With SevenNet-l3i5 (machine-learned potential), we obtain for PtGe4S2Te3 (Cm, No. 8) a formation energy from the elements of -0.12 eV atom⁻¹.

With DFT (PBEsol), we obtain for MnFeRhGe (F-43m, No. 216) a formation energy from the elements of -0.26 eV atom⁻¹.